First-principles data

PBE0-D3(BJ)//ωB97X-D3(BJ) gives e⁻ + HfCl₃(hmds) → HfCl₃ + hmds⁻ (gas-phase DEA) (hmds: bis(trimethylsilyl)amido) (remark: not checked against measurements) a thermochemical threshold energy at 0 K of 2.50 eV.